Simulation summary

formula & space group & functional & magnetic moment [μB per atom] \\
\hline
Ge2SiS6 & Ccce & r2SCAN+rVV10 & 0.00 \\
Al2NbO5 & P63/mmc & DFT (r2SCAN) & 0.01 \\